Computed values

α-cristobalite SiO₂(101) slab bearing 4.9 single silanols (≡Si-OH) per square nanometer of surface, band of the symmetric C-H stretch of CH3 bonded to Si (3 modes per cell) at the reacting site before the step O-SiMe3* + ZnEt2 → O-ZnEt* + SiMe3Et (earlier: SiMe3(NMe2) binds at O-H and loses NMe2 as HNMe2), simulation cell of 1.6 nm² by rev-vdW-DF2 -> mean length of the stretching bonds 1.103 Å